Within hybrid DFT (HSE06), PbGeTi2O6 [I4mm, no. 107] (remark: doubtful: it includes the strain energy of another functional's geometry) is found to have an enthalpy of mixing ΔH_mix from the P4mm end members PbTiO3 and GeTiO3 of -23.25 meV atom⁻¹.